Simulation summary

Crystal & Case & Functional & Remark & Result \\
\hline
gaseous Mo(SiMe3)F5 & name: pentafluoro(trimethylsilyl)molybdenum & G0W0@ωB97X-D3(BJ)//ωB97X-D3(BJ) & not checked against measurements & binding energy of occupied level 19, counted from the highest, with levels of like energy grouped 36.5 eV \\
gaseous TiCl3(dmae) & name: trichloro(2-dimethylaminoethoxo)titanium & G0W0@ωB97X-D3(BJ)//ωB97X-D3(BJ) & not checked against measurements & binding energy of occupied level 19, counted from the highest, with levels of like energy grouped 22.0 eV; binding energy of occupied level 20, counted from the highest, with levels of like energy grouped 23.8 eV; binding energy of occupied level 21, counted from the highest, with levels of like energy grouped 23.8 eV; binding energy of occupied level 22, counted from the highest, with levels of like energy grouped 24.2 eV; binding energy of occupied level 23, counted from the highest, with levels of like energy grouped 24.4 eV; binding energy of occupied level 24, counted from the highest, with levels of like energy grouped 24.4 eV \\
gaseous Al(allyl)2 & name: bis(allyl)aluminium & G0W0@ωB97X-D3(BJ)//ωB97X-D3(BJ) & not checked against measurements & binding energy of occupied level 19, counted from the highest, with levels of like energy grouped 24.6 eV; binding energy of occupied level 20, counted from the highest, with levels of like energy grouped 25.6 eV \\
gaseous WCl5(NMe3) & name: pentachloro(trimethylamine)tungsten & G0W0@ωB97X-D3(BJ)//ωB97X-D3(BJ) & not checked against measurements & binding energy of occupied level 19, counted from the highest, with levels of like energy grouped 15.1 eV; binding energy of occupied level 20, counted from the highest, with levels of like energy grouped 17.0 eV; binding energy of occupied level 21, counted from the highest, with levels of like energy grouped 17.7 eV; binding energy of occupied level 22, counted from the highest, with levels of like energy grouped 21.0 eV; binding energy of occupied level 23, counted from the highest, with levels of like energy grouped 23.8 eV; binding energy of occupied level 24, counted from the highest, with levels of like energy grouped 24.2 eV \\